Simulation summary

HISS+SOC gives SrAg2S2 (strontium silver sulfide) (P-3m1, No. 164) a computed VBM–CBM gap of 2.32 eV.
optB88-vdW gives Rh2AuZn3 intermetallic (Cmmm, No. 65) (remark: doubtful: it includes the strain energy of another functional's geometry) a formation enthalpy of -0.36 eV atom⁻¹.
PBEsol predicts that Rh2Co3Ni intermetallic (C2/m, No. 12) has a bulk modulus K of 238 GPa.
PBEsol gives KRbAl2Si2 (potassium rubidium aluminum silicide) (P4mm, No. 99) a formation enthalpy of -0.10 eV atom⁻¹.
PET-MAD-S 1.6 (machine-learned potential) gives HfTa2W3C6 (hafnium tantalum tungsten carbide) (P4/mmm, No. 123) a C44 of 96.07 GPa, an isotropic Poisson ratio (VRH) of 0.297, an aggregate compressional wave velocity VP of 5.810 km/s, a speed of sound (shear waves, polycrystal) of 3.119 km/s and a Debye temperature from elastic constants of 468.5 K.
r²SCANh gives Br5IInLaNa2 (P1, No. 1) a computed VBM–CBM gap of 4.07 eV.
PET-OMat-S (machine-learned potential) gives Sr2LaNi (P4mm) a cell volume per atom of 35.2 A^3/atom.
HSE06 gives Pb4S2SeTe (R3m, No. 160) (remark: doubtful) a CBM effective mass of 0.15 m0.
HSE06 predicts that GaAlTe3 (gallium aluminum telluride) (R32, No. 155) has a computed VBM–CBM gap of 0.00 eV.
r²SCAN50 predicts that As3Ga5InSb3 (P3m1, No. 156) has a cell volume per atom of 25.8 A^3/atom.
r²SCAN gives B2PSb (R3m, No. 160) a lattice parameter a of 3.476 Å, a lattice constant c of 34.10 Å, a crystal density of 4.870 g cm⁻³, a mean NN distance of 2.051 Å, a minimum first-shell distance around Sb of 2.177 Å and a longest Sb bond length in the first coordination shell of 2.299 Å.
MACE-MPA-0 (machine-learned potential) gives RuNiCu intermetallic (P3m1, No. 156) (remark: without LO-TO splitting) a top zone-centre optical mode of 236 cm-1.